Simulation summary

Crystal & Space group & Case & Theory & Result \\
\hline
Ni$_2$CoFe$_2$ & R$\bar{3}$m, no. 166 & (10$\bar{1}$1) slab, 6.4 Å thin film & PBEsol & near-Fermi-level density of states (DOS, window half-width ≈ 0.2 eV) 1.171 states/eV per atom; spin polarization near the Fermi level -68.68 %; largest on-site spin moment 2.851 μ_B \\
SnInZn & F$\bar{4}$3m, no. 216 & (110) slab, 18.6 Å thin film & HSE06 & near-Fermi-level density of states (DOS, window half-width ≈ 0.2 eV) 0.404 states/eV per atom \\
güggenite (Cu$_2$MgO$_3$) & - & (010) slab, 4.7 Å thin film & LDA+U & near-Fermi-level density of states (DOS, window half-width ≈ 0.2 eV) 0.936 states/eV per atom \\
CaRuAsF & P4/nmm & - & GAM & near-Fermi-level density of states (DOS, window half-width ≈ 0.2 eV) 0.236 states/eV per atom \\
Sc2Cu2Zn3 & C2/m & (100) surface, 8.3 Å film & r²SCAN+D3(BJ) & near-Fermi-level density of states (DOS, window half-width ≈ 0.2 eV) 0.703 states/eV per atom \\
ZnNi$_2$Sc$_2$ & Immm, no. 71 & (010) slab, 10.2 Å thin film & HSE06 & near-Fermi-level density of states (DOS, window half-width ≈ 0.2 eV) 0.541 states/eV per atom \\
Ga$_2$Ni$_3$Mn & P$\bar{3}$m1, no. 164 & (10$\bar{1}$0) slab, 10.5 Å thin film & LDA & near-Fermi-level density of states (DOS, window half-width ≈ 0.2 eV) 0.643 states/eV per atom; spin polarization near the Fermi level -21.90 %; largest on-site spin moment 3.298 μ_B \\
Pt$_2$Ta & Immm, no. 71 & (110) slab, 11.4 Å thin film & HSE06 & near-Fermi-level density of states (DOS, window half-width ≈ 0.2 eV) 0.369 states/eV per atom \\
CaAgGe2 & Pnma & (010) surface, 10.8 Å film & PBEsol & near-Fermi-level density of states (DOS, window half-width ≈ 0.2 eV) 0.390 states/eV per atom \\
InNi$_2$CoSb & P$\bar{6}$m2, no. 187 & - & SCAN+rVV10 & near-Fermi-level density of states (DOS, window half-width ≈ 0.2 eV) 0.860 states/eV per atom \\
NiMoTiHf & P4mm, no. 99 & (110) slab, 6.7 Å thin film & optPBE-vdW & near-Fermi-level density of states (DOS, window half-width ≈ 0.2 eV) 1.172 states/eV per atom \\
SnCa$_2$Ba & Cmcm, no. 63 & - & SOGGA & near-Fermi-level density of states (DOS, window half-width ≈ 0.2 eV) 0.601 states/eV per atom \\